First-principles data

Task: estimate the PBEsol on HSE06 geometries result for the Ge_{Zr}–Al_{Zr} center in monoclinic zirconium oxide (charge 0, spin 1/2, about C1 symmetry, nucleus: O with 1 Al at 1.88 Å and 2 Zr at 2.02 to 2.15 Å, 2.61 Å from the atom with the most spin) (remark: a lower, rearranged state exists).
Answer: isotropic ¹⁷O hyperfine coupling a -1.09 MHz, axial ¹⁷O hyperfine coupling b (A∥ = a + 2b) -4.53 MHz, quadrupole coupling eQVzz/h of ¹⁷O -0.66 MHz and net spin on the atom (in its Voronoi cell) 0.027 electrons

Q: What does HSE06 hybrid DFT give for the V_{O}–Zr_{Si} center in quartz (silicon dioxide) (space group P3₂21) (net spin 0 μB at charge +2 and 1 μB at charge +1, in a metastable form at charge +2) (remark: one charge is never the lowest (negative U); such energies were too low in their lab check)?
A: The vertical emission energy if radiative (electron capture at charge +2) is 2.99 eV and the vertical photoionization energy (hole release from charge +2) is 4.83 eV.

Task: estimate the rev-vdW-DF2 result for HI adsorbed on Ru(0001) already carrying 2.9 CH₂CHCH₂ adsorbates per square nanometre (1.02 nm² cell) (remark: this method missed its lab check on clean surfaces).
Answer: adsorption energy (negative if bound) -0.79 eV

Task: estimate the HSE06 hybrid DFT result for the Oᵢ–Be_{Si} center in 4H-silicon carbide (in its lowest form at each charge) (remark: a charge isn't stable at this strain; not checked against measurements).
Answer: change in formation energy at -2% biaxial strain in the (001) plane (charge -1, Fermi level at the valence band top) 304 meV